Computed values

Calculations on rhombohedral Ba<sub>3</sub>ZnO<sub>4</sub> (No. 167) with GGA-PBEsol yield an average high-frequency dielectric constant of 4.408, a n<sub>∞</sub> (orientational average) of 2.100 and a n<sub>e</sub> − n<sub>o</sub> of -0.043.